Calculated properties

With DFT-r2SCAN, we obtain for monoclinic Hg2Ag7Cl11 (C2/m, monoclinic) a V/N of 24.5 Å3/atom.
Calculations on orthorhombic TlOBr (Pmmn, orthorhombic) with r2SCAN+rVV10 yield a density of 7.27 g cm⁻³, an E_hull (compound itself excluded from the hull) of -5 meV atom⁻¹ and an atomisation energy per atom of 2.96 eV per atom.
Calculations on trigonal Be2MoC2 (P-3m1, trigonal) with DFT-PBE yield a magnetic moment per atom of 0.00 μB per atom.
Calculations on orthorhombic FeO2H2F (C222_1, orthorhombic) with DFT-r2SCAN yield a heat of formation of -1.50 eV per atom.
Calculations on rhombohedral ScNaTe2 (R-3m, rhombohedral) with DFT-PBE yield a magnetic moment per atom of 0.00 μB per atom.
Calculations on orthorhombic VThB4 (Cmmm, orthorhombic) with DFT-r2SCAN yield a bulk modulus K of 210 GPa.
With PBEsol+DMFT at 600 K, we obtain for cubic ZrFe3N4 (Pm-3m, cubic) (double counting: following, kelvin: 600) a relative DMFT spectral weight of the magnetic ions at the poorer gap edge (taken as 0 for no gap or a gap set by a wide band) of 0.0 %.
Calculations on monoclinic Ti3Ca2O8 (C2/m, monoclinic) with DFT-r2SCAN yield a density of 3.65 g cm⁻³, an E_hull (compound itself excluded from the hull) of 5 meV atom⁻¹ and an atomisation energy per atom of 6.56 eV per atom.
Calculations on orthorhombic MnRb2S2 (Ibam, orthorhombic) with DFT-r2SCAN yield a density of 3.27 g cm⁻³, an E_hull (compound itself excluded from the hull) of -41 meV atom⁻¹ and an atomisation energy per atom of 3.46 eV per atom.
Calculations on rhombohedral PtCo5 (R32, rhombohedral) (double counting: fixed, kelvin: 600) with PBEsol+DMFT at 600 K with a fixed double counting yield a relative DMFT spectral weight of the magnetic ions at the poorer gap edge (taken as 0 for no gap or a gap set by a wide band) of 0.0 %.
With r2SCAN+U, we obtain for Pb2CoTeO6 (R-3) a heat of formation of -1.31 eV per atom.
With DFT-r2SCAN, we obtain for orthorhombic NiB4O7 (Cmcm, orthorhombic) a density of 3.99 g cm⁻³, an E_hull (compound itself excluded from the hull) of 8 meV atom⁻¹ and an atomisation energy per atom of 6.43 eV per atom.
With DFT-HSE06, we obtain for YAcNb2O8 (I-4) a calculated lowest direct bandgap of 5.59 eV.
With r2SCAN+U, we obtain for monoclinic Mo2GdSrO6 (P2_1, monoclinic) a V/N of 12.8 Å3/atom.
With DFT-r2SCAN, we obtain for orthorhombic SnPtBa3 (Pnma, orthorhombic) a magnetic moment per atom of 0.00 μB per atom.
Calculations on triclinic SOCl2 (P-1, triclinic) with r2SCAN+rVV10 yield a V/N of 23.1 Å3/atom.
With an optimally tuned hybrid (PBE-based, with a spin-orbit correction), we obtain for orthorhombic SrH2 a calculated lowest direct band gap minus fundamental band gap from the optimally tuned hybrid of 0.79 eV.
Calculations on monoclinic CoLiN (P2_1/c, monoclinic) with r2SCAN+rVV10 yield a V/N of 10.2 Å3/atom.
With HSEsol, we obtain for orthorhombic PdSr2N2 (Cmc2_1, orthorhombic) a V/N of 15.6 Å3/atom.
Calculations on rhombohedral Mn3Ca2O8 (R-3m, rhombohedral) with DFT-r2SCAN yield a density of 4.12 g cm⁻³, an E_hull (compound itself excluded from the hull) of 38 meV atom⁻¹ and an atomisation energy per atom of 5.30 eV per atom.
Calculations on tetragonal Mn2Li2OTe2 (I4/mmm, tetragonal) with DFT-r2SCAN yield a heat of formation of -1.21 eV per atom.
With r2SCAN+rVV10, we obtain for tetragonal NiKAs (P4/nmm, tetragonal) a magnetic moment per atom of 0.00 μB per atom.
Calculations on orthorhombic IrReLi2B2 (Fdd2, orthorhombic) with DFT-r2SCAN yield a V/N of 12.4 Å3/atom.
Calculations on NaSr4O4F (I4/m) with HSEsol yield a heat of formation of -2.81 eV per atom.
Calculations on rhombohedral Cr3In2O12 (R32, rhombohedral) with r2SCAN+U yield a magnetic moment per atom of 0.00 μB per atom.
Calculations on hexagonal MnMoP (P-62m, hexagonal) with DFT-r2SCAN yield a density of 7.88 g cm⁻³, an E_hull (compound itself excluded from the hull) of 21 meV atom⁻¹, an atomisation energy per atom of 4.57 eV per atom and a total density of states (TDOS) at E_F of 0.45 per eV per atom.
With r2SCAN+rVV10, we obtain for tetragonal HgRbBr3 (P4/mmm, tetragonal) a density of 5.49 g cm⁻³, an E_hull (compound itself excluded from the hull) of 13 meV atom⁻¹ and an atomisation energy per atom of 2.35 eV per atom.
With DFT-r2SCAN, we obtain for rhombohedral TiAlCsO4 (R3m, rhombohedral) a heat of formation of -3.01 eV per atom.
With r2SCAN+rVV10, we obtain for Rb2ScCl5 (P4/mmm) a calculated energy gap of 3.72 eV.
Calculations on hexagonal Eu2CaF6 (P-62m, hexagonal) with DFT-r2SCAN yield a V/N of 13.6 Å3/atom.
Calculations on Co3Ru (P63/mmc) with DFT-r2SCAN yield a density of 9.92 g cm⁻³, an E_hull (compound itself excluded from the hull) of 173 meV atom⁻¹, an atomisation energy per atom of 4.95 eV per atom and a total density of states (TDOS) at E_F of 1.08 per eV per atom.
With DFT-r2SCAN, we obtain for cubic HoO (Fm-3m, cubic) (remark: 4f moments left out) a magnetic moment per atom of 0.00 μB per atom.